First-principles data

Calculations on a neutral H interstitial in BeNi (P4/mmm) (under -0.8% of biaxial strain in the (001) plane, 32-atom cell, Be-rich) with DFT (PBEsol) yield an E_f of 0.67 eV.
With PW91, we obtain for a substitutional indium impurity at the molybdenum site (InMo) (next to 6 Se) in Mo2SSe3 (P3m1) (-0.75% equibiaxial strain parallel to (0001), In doping level 12.5%) (remark: doubtful) a net spin magnetisation per cell of 0.298 Bohr magnetons and a maximum local spin moment of 0.059 Bohr magnetons.
Measurements on FeCo (Pm-3m) find an ordered moment of 2.9 μB (for Fe). Calculations on B2 FeCo (Pm-3m) with DFT (PBEsol) yield a maximum local spin moment of 2.686 Bohr magnetons.
With r2SCAN meta-GGA, we obtain for cubic SnP a DOS within ~0.4 eV of EF of 0.332 states/eV per atom, a G_VRH of 40.25 GPa, an aggregate Young's modulus Y (VRH) of 103.8 GPa, a stiffness matrix element C11 of 165.8 GPa, a stiffness matrix element C12 of 40.23 GPa and a stiffness matrix element C44 of 29.65 GPa.
With r2SCAN meta-GGA, we obtain for a substitutional aluminum impurity at the germanium site (AlGe) in Ti4Si3Ge (Fmmm) (substitution level 1/4) a substitution energy of -0.13 eV.
With DFT (PBE), we obtain for a substitutional zinc impurity at the sodium site (ZnNa) in nitratine (NaNO3) (R-3c) (substitution level 1/8) (remark: doubtful: the moment doesn't fit the electron count, so bands are partly filled on this k-mesh) a net spin magnetisation per cell of 0.781 Bohr magnetons and a maximum local spin moment of 0.054 Bohr magnetons.
Calculations on Ga3In5P4Sb4 (Pm) with LAK (remark: doubtful: it includes the strain energy of another functional's geometry) yield an E_form of -0.30 eV atom⁻¹.
Calculations on Ta3Ge5Si (C2) with PET-OMat-S (machine-learned potential) yield a bulk modulus B of 155 GPa.